Formula; Space group; Functional; Result
barium telluride BaTe₃; P-42₁m; Boltzmann equation in r2SCAN; "off-diagonal share of the lattice thermal conductivity at 300 K from r2SCAN Boltzmann transport 13.26 %; highest-to-lowest directional ratio of lattice thermal conductivity κl at 300 K obtained by solving the BTE with r2SCAN force constants 1.17; worst-direction phonon thermal conductivity kph at 300 K (Boltzmann transport, r2SCAN) 0.59 W/mK; mean relative phonon linewidth at 300 K (BTE, r2SCAN) 3.63 %; r2SCAN direction-averaged lattice thermal conductivity κL at 300 K 0.621 W/mK"
Rb₂TeSe₄; C2/m; Boltzmann equation in r2SCAN+rVV10; "off-diagonal share of the lattice thermal conductivity at 300 K from r2SCAN Boltzmann transport 12.00 %; highest-to-lowest directional ratio of lattice thermal conductivity κl at 300 K obtained by solving the BTE with r2SCAN force constants 2.04; worst-direction phonon thermal conductivity kph at 300 K (Boltzmann transport, r2SCAN) 0.69 W/mK; mean relative phonon linewidth at 300 K (BTE, r2SCAN) 3.50 %; average lattice thermal conductivity at 300 K (r2SCAN+rVV10) 1 W/mK"